Crystal  System  Method  Remark  Result
a free-standing (010) film of 6 cation layers cut from brookite (Pbca) TiO2  indexed on a 9.2 × 5.4 × 5.1 Å cell, with 2 H2O taken up on each face per 47 Å² cell  one-shot HSE06 on r2SCAN+rVV10 orbitals and geometries  not checked against measurements; sensitive to the arrangement of H; one-shot gaps come out too wide in this compound; the k-mesh can miss a band edge  electron affinity (EA) based on the bulk conduction band edge, averaged over the top and bottom surfaces 3.57 eV
unsupported 4-cation-layer (101) slab cleaved from ferroelectric o-Hf₀.₅Zr₀.₅O₂ (Pca21)  polar axis: c, ordering: alternate Hf and Zr planes, adsorbates per 37 Å²: 1 OH⁻ on positive face, 1 H⁺ on negative face  one-shot HSE06 on r2SCAN+rVV10 orbitals and geometries  not checked against measurements; sensitive to the arrangement of H; the k-mesh can miss a band edge  E_vac − E_CBM(bulk) at the positive polar face 1.42 eV; E_vac − E_CBM(bulk) at the negative polar face 1.58 eV
unsupported 8-cation-layer (101) slab cleaved from ferroelectric o-HfO₂ (Pca21)  polar c axis, 1 O adsorbed as peroxide per 36 Å² cell on each surface  r2SCAN+rVV10  not checked against measurements; it may have no barrier to the lower form; only metastable; the k-mesh can miss a band edge  E_vac − E_CBM(bulk) at the positive polar face 1.23 eV